Computed values

## TiTaNbAl (F-43m), same cell size and shape as TiTaMoAl
r2SCAN results
remark: without LO-TO splitting
highest zone-center phonon: 333 cm⁻¹

## K2ThCu2S4 (C2/m), P = 1.5 GPa
HSE06 results
remark: without LO-TO splitting
highest zone-center phonon: 316 cm⁻¹

## CuAgAl2C2O2Cl8 (P1)
LDA results
formation energy: -1.14 eV per atom

## SrTiO3 (R3c)
G0W0+BSE results
binding energy of the lowest direct exciton: 0.435 eV
refractive index at 589 nm with excitons: 2.347
expt.: SrTiO3 (cubic, Pm-3m): refractive index = 2.38 (at 656.3 nm)

## Nb2Ru3Al (Cmmm)
r2SCAN+SOC results
density of states within about 0.2 eV of the Fermi level: 0.561 states/eV per atom

## ZnTe (P6422), +2.25% strain along [0001], no Poisson relaxation
LDA results
lowest optical phonon at the zone centre (negative if imaginary): 37.18 cm⁻¹

## ilmenite-type ZnTiO3 (R-3), (0001) biaxial strain, ε = +2.4%
r2SCAN+D3(BJ)-ATM results
remark: without LO-TO splitting
highest zone-center phonon: 679 cm⁻¹

## BaSrCuAs2 (Cmc21)
PBEsol results
calculated band gap: 0.00 eV